First-principles data

When Rb₂K₃Br₅ [C2/m, #12] is calculated with r2SCAN+rVV10, the electron effective mass along [010] is 0.39 mₑ, the electron effective mass along a is 0.42 mₑ and the conduction-band effective mass normal to the (001) plane is 0.43 mₑ.
We ran r2SCAN+U on BiCoTeO₆ [P3̄1c, #163] and found that its in-plane electron effective mass m*ab is 1.6 mₑ and its effective electron mass in the c direction is 0.95 mₑ.
We ran r2SCAN+U on 8H-barium manganese trioxide and found that its in-plane electron effective mass m*ab is 2.7 mₑ and its effective electron mass in the c direction is 3.5 mₑ.
We ran r²SCAN on NaLiZnH4 [Cmcm] and found that its effective electron mass in the c direction is 0.47 mₑ, its electron effective mass along [010] is 0.75 mₑ and its electron effective mass along a is 0.78 mₑ.
When La₂ZnNiO₆ [R3̄, #148] is calculated with r2SCAN+U, the in-plane electron effective mass m*ab is 1.2 mₑ and the effective electron mass in the c direction is 1.0 mₑ.
When Ca₃SbP [C2/m, #12] is calculated with r2SCAN+rVV10, the effective electron mass in the c direction is 0.67 mₑ, the electron effective mass along [010] is 0.75 mₑ and the electron effective mass perpendicular to the bc plane is 6.3 mₑ.
When cadmium fluorosulfate [P3̄, #147] is calculated with r2SCAN+rVV10, the in-plane electron effective mass m*ab is 0.65 mₑ and the effective electron mass in the c direction is 0.77 mₑ.
We ran r²SCAN on TlNbF₆ [R3̄, #148] and found that its in-plane electron effective mass m*ab is 14 mₑ and its effective electron mass in the c direction is 9.7 mₑ.
We ran r2SCAN+U on Mn3O2F4 [C2] and found that its electron effective mass at 9° from [101̄] is 0.95 mₑ, its electron effective mass along [010] is 1.6 mₑ and its electron effective mass at 13° from [101] is 5.0 mₑ.
We ran r²SCAN on KBe₂AlF₈ [R3̄m, #166] and found that its in-plane electron effective mass m*ab is 0.66 mₑ and its effective electron mass in the c direction is 0.63 mₑ.
We ran r2SCAN+rVV10 on Pb₂HgO₂Cl₂ [C2/m, #12] and found that its electron effective mass along [010] is 0.40 mₑ, its electron effective mass at 3° from [101̄] is 0.46 mₑ and its electron effective mass at 23° from [101] is 1.0 mₑ.
We ran r²SCAN on Ag₃Sc₃ZrSe₈ [R3̄m, #166] and found that its in-plane electron effective mass m*ab is 0.90 mₑ and its effective electron mass in the c direction is 1.3 mₑ.
We ran r²SCAN on Ba₂ScF₈ [C2/m, #12] and found that its effective electron mass in the c direction is 2.1 mₑ and its electron effective mass along [010] is 32 mₑ.
When K₂Li₂USe₄ [C2/m, #12] is calculated with r2SCAN+rVV10, the electron effective mass along [010] is 3.0 mₑ and the me* (6° from [100]) is 15 mₑ.
When TlMnCrS3 [P21/m] is calculated with r²SCAN, the electron effective mass along [010] is 0.65 mₑ, the electron effective mass along a is 1.1 mₑ and the conduction-band effective mass normal to the (001) plane is 11 mₑ.
We ran r²SCAN on RbAu(SeO₄)₂ [C2/m, #12] and found that its electron effective mass along [010] is 0.70 mₑ and its conduction-band effective mass 13° off the bc-plane normal is 20 mₑ.
When Ba₂Mn₂Bi₂O [P6₃/mmc, #194] is calculated with r2SCAN+rVV10, the in-plane electron effective mass m*ab is 0.37 mₑ and the effective electron mass in the c direction is 1.1 mₑ.
When GaCrAsO6 [P42nm] is calculated with r2SCAN+U, the in-plane electron effective mass m*ab is 5.2 mₑ and the effective electron mass in the c direction is 5.0 mₑ.
When Li₃CuNi₂O₆ [C2/m, #12] is calculated with r2SCAN+U, the electron effective mass along [010] is 1.8 mₑ, the electron mass 5° off the c-axis is 2.1 mₑ and the conduction-band effective mass 5° off the bc-plane normal is 11 mₑ.
We ran r2SCAN+rVV10 on diammonium hexafluorotitanate [P3̄m1, #164] and found that its in-plane electron effective mass m*ab is 36 mₑ and its effective electron mass in the c direction is 32 mₑ.
We ran r²SCAN on NaSr₃Be₃(BO₃)₃F₄ [R3m, #160] and found that its in-plane electron effective mass m*ab is 0.57 mₑ and its effective electron mass in the c direction is 0.49 mₑ.
When RbMnAuCl₆ [C2, #5] is calculated with r2SCAN+U+rVV10, the electron effective mass along [010] is 2.0 mₑ and the electron effective mass at 2° from [101] is 7.5 mₑ.
When SrAg₂SiF₈ [P2/m, #10] is calculated with r²SCAN, the effective electron mass at 3° to the ab-plane normal is 0.57 mₑ, the electron effective mass along [010] is 0.59 mₑ and the me* (3° from [100]) is 0.70 mₑ.
We ran r2SCAN+rVV10 on C₉H₂₁O₄P [P6₃, #173] and found that its effective electron mass in the c direction is 2.4 mₑ.